DFT results

Compound  Symmetry  System  Functional  Remark  Result
splitting of adsorbed SiClN(CH3)2 into adsorbed SiN(CH3)2 and one chlorine adatom on the silicon-terminated (210) face of TiSi (axis lengths b < c < a)  -  -  harmonic transition-state theory on r²SCAN+rVV10//rev-vdW-DF2  the same calculation in rev-vdW-DF2 missed its lab check on barriers  log10 kf(200 °C) in s⁻¹ 10.2; log10 kf(300 °C) in s⁻¹ 10.6; log10 kf(400 °C) in s⁻¹ 10.9; log10 of the reverse reaction rate per site in s⁻¹ at unit coverages and 300 °C 10.7
Ru(0001), with a quarter layer of O in hcp hollows (2×2)  -  reaction aniline → NHPh* + H* (by N-H scission, with the H going to the surface's O), 1.01 nm² cell  RPBE//r²SCAN+rVV10  r2SCAN+rVV10 missed its lab check on barriers; the saddle may be that of another motion  activation energy from the adsorbed state 1.14 eV; transition-state energy relative to the separated reactants 0.84 eV
pristine, atomically flat Cu(210) surface of fcc Cu  -  primitive surface cell  r²SCAN  -  first interlayer spacing relaxation (negative if contracted) -15.5 %
elementary step IrF2* → IrF* + F* at the Al/Ir-terminated (110) surface of IrAl  -  -  harmonic transition-state theory on rev-vdW-DF2  this method missed its lab check on barriers; the surface itself rearranges  log10 kf(200 °C) in s⁻¹ 7.8; log10 kf(300 °C) in s⁻¹ 8.7; log10 kf(400 °C) in s⁻¹ 9.4; log10 of the reverse reaction rate per site in s⁻¹ at unit coverages and 300 °C 3.4
polar orthorhombic HfO2 (space group 29) with cation-site Fe at 18.8% and compensating O vacancies on 4.69% of the O sublattice  -  stress-free, one quasi-random Hf26Fe6O61 cell  HSE06 on r²SCAN+rVV10 geometries  not checked against measurements  calculated energy band gap (counting any defect levels) 3.35 eV
anatase TiO2  -  Fe_{Ti}  HSE  not converged with the cell's size; less sure for a partly filled d or f shell; a charge may not be stable; the host's gap is unsure; this method missed its lab check  E(-/2-) - E_VBM 3.61 eV; E_CBM - E(-/2-) 0.07 eV
lone Cu adatom on pristine Si(100) (asymmetric dimers, p(2×2) periodicity)  -  -  rev-vdW-DF2  the same calculation in r2SCAN+rVV10 missed its lab check on barriers; the adatom is metastable, as it's lower once it enters or rearranges the surface; it may sink or react before it hops  ΔE_hop, easy direction 0.414 eV; hopping diffusion barrier E_hop along the next-easiest direction after the easiest 0.769 eV
missing O atom with Cl added, near the boundary of amorphous SiO2 on amorphous InGaZnO4  -  0.8 Å into the amorphous InGaZnO4 from interface 1  HSE  one site in one model; shallow levels aren't counted  stable charge state at the VBM of amorphous InGaZnO4 3 e; q(EF = E_CBM), a-InGaZnO4 1 e
180° (010) wall between ferroelectric domains of Pca21 orthorhombic HfO2  -  with the tetragonal pattern reversed and the polar layers in register, which is locally Pbca, strained across the polar axis by 0% along a and +3% along b  GGA-PBEsol  not checked against measurements  wall energy -6 mJ/m²; Eb for moving the whole wall by one step via oxygen crossing the cation plane 254.3 mJ/m²; polarization jump across the wall, with O passing through the cation plane 136.6 μC/cm2
gas-phase dissociation MoO(OEt)⁻ → MoO⁻ + OEt  -  -  ωB97M-V//ωB97X-D3(BJ)  not checked against measurements; a ground state's spin is unsure; a structure keeps a stray imaginary mode  D(0 K) 4.30 eV
Si2CN4  Aea2  Ga on Si's site, with the pure elements as reservoirs  rev-vdW-DF2 with HSE06 band edges  not checked against measurements  defect formation energy with EF halfway between the VBM and CBM 1.88 eV; most stable charge state with the Fermi level at midgap -1 e
HfO2 with the monoclinic P21/c structure, Cd acceptors on 6.25% of the cation sublattice, O-site vacancies (3.12%) providing charge compensation  -  stress-free, one quasi-random Hf30Cd2O62 cell  r²SCAN+rVV10  -  average effective coordination number of Cd 5.7; average bond distance of Cd to its bonded neighbors 2.248 angstrom; average effective coordination number of Hf 6.6; average bond distance of Hf to its bonded neighbors 2.120 angstrom; average effective coordination number of O 3.4; average bond distance of O to its bonded neighbors 2.126 angstrom
reaction Rh(EtCp)(cod)(g) + 15/2 N2H4(g) → Rh(s) + 15 HCN(g) + 18 H2(g)  -  cod: 1,5-cyclooctadiene  ωB97M(2) with measured sublimation enthalpies  the same calculation in ωB97M-V missed its lab check  reaction enthalpy at 298 K 12.49 eV
a Ge dangling bond (backed by two Ge and one O) near the interface of Al2O3 on Ge(001)  -  0.2 Å into the Ge from interface 2, the lower (001) face of Ge against Al2O3  HSE  one site in one model; a metastable level; this method failed its lab check on Si and SiC  trap energy ET − EV for the 0/-1 transition, with respect to the a-Al2O3 valence band 2.41 eV; separation between the amorphous Al2O3 conduction-band edge and the 0/-1 trap level, EC − Et 3.03 eV
ScGe  Cmcm  -  PBEsol + Boltzmann transport  the same calculation in r2SCAN missed its lab check  λa at 295 K, electron mean free path from (ρλ)_a/ρph,a 8.79 nm; electron mean free path λ along b at 295 K, from the ρλ product and the phonon-limited resistivity 9.56 nm; phonon-limited electron mean free path at 295 K along the c axis, calculated as ρλ divided by the phonon-limited resistivity 7.30 nm; electron mean free path along [100], weighted by contribution to the current, at 295 K 8.94 nm; current-weighted electron mean free path along the b axis at 295 K 9.79 nm; current-weighted electron mean free path along the c axis at 295 K 7.97 nm
a-InGaZnO (In:Ga:Zn = 2:1:1)  -  O atom (bonded to 4 In at 2.12 to 2.47 Å), defect-free, quenched sample 3  r²SCAN  such values missed their lab check; a learned potential made the glass  ¹⁷O quadrupole coupling C_Q (eQV_zz/h) 3.08 MHz; η (EFG) 0.79
borosilicate glass with four B for every 15 Si, containing one interstitial In atom  -  charge +1, Fermi level at mid-gap, mean over cells' lowest sites  r²SCAN+rVV10 on r²SCAN geometries  not checked against measurements; the glass is a bond-switching model  solution energy referenced to bulk In 0.36 eV; solution energy relative to a free In atom -2.28 eV
amorphous Al2O3 with 7.2 OH per nm²  -  Mo(CO)6 adsorbed on a full inhibitor layer of benzenethiol (bound by PhSH + OH* → C6H5S* + H2O; 2.7 per nm²), 1.11 nm² cell  transition-state theory on optB88-vdW//r²SCAN+rVV10  not checked against measurements; one patch of a glass that a learned potential made; the slab has a lower form; with estimated vibrations  Arrhenius Ea for molecular desorption at 250 °C 0.96 eV; 150 °C rate constant for desorption as the intact molecule, as log10(k/s⁻¹) 4.9; 250 °C rate constant for desorption as the intact molecule, as log10(k/s⁻¹) 7.1; 350 °C rate constant for desorption as the intact molecule, as log10(k/s⁻¹) 8.6
2H-WS2  P63/mmc  Ti on W's site  G0W0 from r²SCAN + r²SCAN+rVV10 relaxation energies  less sure for a partly filled d or f shell; not converged with the cell's size; not checked against measurements  E(0/-) - E_VBM 0.34 eV; E(-/2-) - E_VBM 0.86 eV
anatase-type TiO2 containing 1 oxygen vacancy and 1 Ti-site Zn for every 12 formula units  -  lowest arrangement found, stress-free, space group Cm  GGA-PBEsol  not checked against measurements  min. optical phonon freq. at Γ (35 atoms/cell, no NAC) 64 1/cm; highest long-wavelength optical phonon frequency (35-atom cell, no longitudinal-transverse splitting) 919 1/cm
AlN  #186  ordered substitutional alloy with P occupying 1/8 of the N sites, wurtzite structure, neutral Al8N7P cell of symmetry P3m1, in shear on (10-10) along [-12-10], other stresses relaxed  r²SCAN  -  interatomic distance of the most elongated Al-N neighbor pair at 0% applied shear strain 1.950 angstrom; interatomic distance of the most elongated Al-N neighbor pair at 1.4% applied shear strain 1.954 angstrom; interatomic distance of the most elongated Al-N neighbor pair at 3.5% applied shear strain 1.960 angstrom; interatomic distance of the most elongated Al-N neighbor pair at 7% applied shear strain 1.973 angstrom; interatomic distance of the most elongated Al-N neighbor pair at 10.5% applied shear strain 1.988 angstrom; interatomic distance of the most elongated Al-N neighbor pair at 14% applied shear strain 2.007 angstrom
the aqueous conversion of [Cd(C2H6O7P2)(H2O)4] (octahedral, singlet, ligand bound by 2 phosphoryl O, protonated at alcohol O and phosphoryl O ×2) to [Cd(C2H6O7P2)(H2O)5] (octahedral, singlet, ligand bound by 1 phosphoryl O, protonated at alcohol O and phosphoryl O ×2)  -  balanced by liquid water; ligand, in any protonation state: 1-hydroxyethane-1,1-diphosphonate  ωB97M-V/SMD//B3LYP-D4 with 12 explicit outer waters and a learned potential's vibrations  not checked against measurements; unsure by about 10 kJ/mol  standard Gibbs energy change (ΔG°, 25 °C) 16.0 kJ mol⁻¹
Mo(CO)2 adsorbed on Mo(321) precovered with 10.8 N per nm²  -  1.11 nm² cell  RPBE//rev-vdW-DF2  the same calculation in rev-vdW-DF2 missed its lab check on clean surfaces; the surface itself rearranges; the layer rearranges into a higher form than its reference, and a lower one may exist; the layer has a lower arrangement that the search missed; the search may have missed a lower arrangement of the layer  formation energy relative to Mo(s), CH4(g), H2O(g) and H2(g) 3.07 eV; change in adsorption energy relative to the clean surface (positive = weaker binding) 0.73 eV
isolated neutral Te–Bi atom pair  -  lowest electronic state found, relative to the separate atoms  scalar-relativistic Hartree-Fock  not checked against measurements; lacks spin-orbit coupling, which matters here  interaction energy at a separation of 1.2 Å 166.7 eV; interaction energy at a separation of 1.3 Å 111.3 eV; interaction energy at a separation of 1.4 Å 75.35 eV; interaction energy at a separation of 1.5 Å 51.45 eV; interaction energy at a separation of 1.6 Å 35.16 eV; interaction energy at a separation of 1.8 Å 15.95 eV